Computed values

formula	symmetry	case	functional	remark	result
trigonal ZrSnSi2O8	P3m1, no. 156	-	GGA-PBE	doubtful: it includes the strain energy of another functional's geometry	formation energy -2.27 eV per atom
A-type Pr2O3	-	-2% biaxial strain in the (10-10) plane	GGA-PBE	-	density of states within about 0.2 eV of the Fermi level 1.784 states/eV per atom; spin polarisation near the Fermi level 100 %; largest spin moment on one atom 1.875 μB; energy relative to the unstrained cell 5.842 meV/atom; mean in-plane stress, positive in tension -2.096 GPa
trigonal ordered In0.5Ga0.5P0.5As0.5	P3m1, no. 156	+1% biaxial strain in the (11-20) plane	GW (G₀W₀@PBEsol)	-	calculated smallest direct gap 0.845 eV
monoclinic ordered Na0.5Li1.5CO3	C2/m, no. 12	-	PBE+D3	-	electron effective mass 0.77 electron masses